Simulation summary

Task: estimate the one-shot HSE06 on r2SCAN+rVV10 orbitals and geometries result for a free-standing (100) film of 6 cation layers cut from polar orthorhombic (Pca21) HfO2 (polar axis c, with 1 H2O taken up on each face per 25 Å² cell) (remark: not checked against measurements; sensitive to the arrangement of H; the k-mesh can miss a band edge).
Answer: average ionization potential of the two surfaces 7.88 eV, electron affinity referenced to the mean vacuum level of the two surfaces 1.71 eV and calculated energy band gap (counting any surface states) 6.2 eV

Q: What does one-shot HSE06 on r2SCAN+rVV10 orbitals and geometries give for a freestanding rutile-type SnO2 (P42/mnm) nanosheet with (001) faces and a thickness of 16 cation layers (bare) (remark: not checked against measurements; the k-mesh can miss a band edge)?
A: The average ionization potential of the two surfaces is 7.50 eV.

Task: estimate the r2SCAN+rVV10 result for a vacuum-separated ZrO2 (-111) slab containing 5 cation layers and constructed from the monoclinic structure (space group P21/c) (with 1 NH3 taken up on each face per 44 Å² cell) (remark: the same calculation in HSE06 missed its lab check; sensitive to the arrangement of H; the k-mesh can miss a band edge).
Answer: ionization energy (IE) from the bulk VBM to the mean vacuum level of the two faces 5.68 eV

Q: What does one-shot HSE06 on r2SCAN+rVV10 orbitals and geometries give for a vacuum-separated Hf0.5Zr0.5O2 (100) slab containing 6 cation layers and constructed from the monoclinic structure (space group P21/c) (Hf and Zr in alternate planes, with 1 HCl taken up on each face per 27 Å² cell) (remark: not checked against measurements; sensitive to the arrangement of H; the k-mesh can miss a band edge)?
A: The ionization potential (IP) at the face with the higher vacuum level is 8.99 eV, the surface ionization potential on the side where the vacuum level lies lower is 8.96 eV, the χ (face with higher E_vac) is 3.90 eV, the lower-vacuum-level-side electron affinity is 3.87 eV and the calculated energy band gap (counting any surface states) is 5.1 eV.

Q: What does one-shot HSE06 on r2SCAN+rVV10 orbitals and geometries give for a free-standing β-Ga2O3 (100) slab (C2/m phase) with 6 cation layers (indexed on a 12.2 × 3.0 × 5.8 Å cell, 2×1 cell, with 2 H2O taken up on each face per 35 Å² cell) (remark: not checked against measurements; sensitive to the arrangement of H; the k-mesh can miss a band edge)?
A: The ionization potential (IP) at the face with the higher vacuum level is 7.29 eV, the surface ionization potential on the side where the vacuum level lies lower is 6.88 eV, the χ (face with higher E_vac) is 3.04 eV, the lower-vacuum-level-side electron affinity is 2.63 eV and the calculated energy band gap (counting any surface states) is 4.2 eV.

Task: estimate the one-shot HSE06 on r2SCAN+rVV10 orbitals and geometries result for a (0001) slab in vacuum with 4 cation layers cleaved from bulk wurtzite ZnO (space group P6_3mc) (2×2 cell, with 1 × (O²⁻ added on the positive face and O²⁻ taken off on the negative face) per 36 Å² cell) (remark: this method missed its lab check; the k-mesh can miss a band edge).
Answer: ionization energy from the bulk VBM at the positive polar surface 7.80 eV and IE from the bulk valence band edge (P⁻ face) 7.84 eV

Task: estimate the one-shot HSE06 on r2SCAN+rVV10 orbitals and geometries result for a self-standing CeO2(110) film of 8 cationic layers derived from the bulk Fm-3m fluorite structure (with 1 × (O replaced by 2 F) on each face per 42 Å² cell) (remark: not checked against measurements; the k-mesh can miss a band edge).
Answer: average ionization potential of the two surfaces 8.26 eV

Q: What does r2SCAN+rVV10 give for a freestanding rutile-type TiO2 (P42/mnm) nanosheet with (100) faces and a thickness of 5 cation layers (bare) (remark: the same calculation in HSE06 missed its lab check; the k-mesh can miss a band edge)?
A: The ionization energy (IE) from the bulk VBM to the mean vacuum level of the two faces is 7.71 eV.

Q: What does one-shot HSE06 on r2SCAN+rVV10 orbitals and geometries give for a freestanding (100)-oriented ZrO2 thin film 6 cation layers thick, cut from the ferroelectric orthorhombic Pca2_1 phase (polar axis c, 1×2 cell, bare, doped with 1 Ge for Zr per 51 Å² cell, dopants in the middle layers) (remark: not checked against measurements; includes the doped film's leaving its phase; the k-mesh can miss a band edge)?
A: The average ionization potential of the two surfaces is 8.39 eV, the electron affinity referenced to the mean vacuum level of the two surfaces is 3.24 eV and the calculated energy band gap (counting any surface states) is 5.2 eV.

Q: What does r2SCAN+rVV10 give for a freestanding rutile-type GeO2 (P42/mnm) nanosheet with (110) faces and a thickness of 4 cation layers (in-plane lattice relaxed, with areas as cut, bare) (remark: not checked against measurements; the k-mesh can miss a band edge)?
A: The average ionization potential of the two surfaces is 8.34 eV, the electron affinity referenced to the mean vacuum level of the two surfaces is 5.94 eV and the calculated energy band gap (counting any surface states) is 2.4 eV.

Task: estimate the one-shot HSE06 on r2SCAN+rVV10 orbitals and geometries result for a (0001) slab in vacuum with 10 cation layers cleaved from bulk wurtzite GaN (space group P6_3mc) (2×2 cell, with 3 × (F⁻ added on the positive face and H⁺ added on the negative face) per 35 Å² cell) (remark: this method missed its lab check; sensitive to the arrangement of H; the k-mesh can miss a band edge).
Answer: ionization energy from the bulk VBM at the positive polar surface 8.37 eV and IE from the bulk valence band edge (P⁻ face) 4.63 eV

Q: What does one-shot HSE06 on r2SCAN+rVV10 orbitals and geometries give for a free-standing (110) film of 12 cation layers cut from rock salt (Fm-3m) MgO (bare) (remark: not checked against measurements; the k-mesh can miss a band edge)?
A: The average ionization potential of the two surfaces is 5.70 eV, the electron affinity referenced to the mean vacuum level of the two surfaces is 2.10 eV and the calculated energy band gap (counting any surface states) is 3.6 eV.